Task: estimate the LDA result for CaMg2H6 (P4/mmm) ((110) biaxial strain, ε = +1.6%).
Answer: volume 11 Å³ per atom

Q: What does r2SCAN give for AgNiIn3 (P3m1)?
A: The volume is 20 Å³ per atom.

Task: estimate the PBEsol result for Zr2TaSiC4 (P3m1) ((11-20) biaxial strain, ε = +1.5%).
Answer: volume 14 Å³ per atom

Q: What does r2SCAN give for La2Fe2O3S2 (I4/mmm)?
A: The volume is 16 Å³ per atom.